Computed values

ωB97M-V/SMD//B3LYP-D4 with no outer waters run on [Cd(C10H12N2O8)(H2O)]²⁻ dissolved in water, distorted pentagonal bipyramidal, singlet, ligand bound by 2 amine N and 4 carboxyl O; ligand, in any protonation state: ethylenediaminetetraacetate finished: Cd IAO atomic charge = 1.54 e, intrinsic atomic orbital charge on the ethylenediaminetetraacetate ligand = -3.57 e, sum of IAO atomic charges over the coordinated water molecule = 0.03 e, intrinsic atomic orbital (IAO) charge of the most positive hydrogen = 0.423 e
ωB97M-V/SMD//B3LYP-D4 with no outer waters run on [Cd(C2H3N3)2(H2O)4]²⁺ dissolved in water, octahedral, singlet, ligand bound by 2 ring N, protonated at ring N ×2; ligand, in any protonation state: 1,2,4-triazole finished: Cd IAO atomic charge = 1.57 e, mean intrinsic atomic orbital charge per 1,2,4-triazole ligand = 0.13 e, mean IAO fragment charge per aquo ligand = 0.04 e, intrinsic atomic orbital (IAO) charge of the most positive hydrogen = 0.430 e
ωB97M-V/SMD//B3LYP-D4 with no outer waters run on aqueous [Cd(C3H4N2)2(H2O)4]²⁺, octahedral, singlet, ligand bound by 2 ring N, protonated at ring N ×2; ligand, in any protonation state: pyrazole finished: Cd IAO atomic charge = 1.57 e, mean intrinsic atomic orbital charge per pyrazole ligand = 0.09 e, mean IAO fragment charge per aquo ligand = 0.06 e, intrinsic atomic orbital (IAO) charge of the most positive hydrogen = 0.432 e